NpCaRb2O4 in #10 | r2SCAN+U | magnetic moment per atom: 0.38 μB per atom
Zn<sub>2</sub>NiFe in P4/mmm | DFT (r2SCAN) | magnetic moment per atom: 0.63 μB per atom